Computed values

Within HSE06, Na2ThSe3 (C2/m, monoclinic) is found to have a theoretical band gap of 3.19 eV.
Within r2SCAN, Sr5Bi3O (I4/mcm, tetragonal) (remark: without spin-orbit coupling) is found to have a theoretical band gap of 0.11 eV.
Sn3GeO5 (P2_1, monoclinic) was studied in HSE06, where its theoretical band gap equals 2.38 eV.
Y(CO3)2 (I-42d, tetragonal) was studied in HSE06, where its theoretical band gap equals 0.00 eV.